{"formula": "α-cristobalite SiO₂(101) with 4.9 × 10¹⁴ F atoms per cm²", "case": "ligand transfer F* + SnCl4 → Cl* + SnFCl3, which hands Cl to a top Si atom (originally bonded to 3 O and 1 F), 1.63 nm² supercell", "xc": "transition-state theory on rev-vdW-DF2//r2SCAN+rVV10", "remark": "r2SCAN+rVV10 missed its lab check on barriers", "log10 of the reaction rate per free site (s⁻¹) from the gas at 1 Torr and 150 °C": -15.1, "log10 of the reaction rate per free site (s⁻¹) from the gas at 1 Torr and 250 °C": -12.2, "log10 of the reaction rate per free site (s⁻¹) from the gas at 1 Torr and 350 °C": -10.2, "lg(k/s⁻¹) at 150 °C, reactant already adsorbed": -6.7, "lg(k/s⁻¹) at 250 °C, reactant already adsorbed": -3.3, "lg(k/s⁻¹) at 350 °C, reactant already adsorbed": -0.9}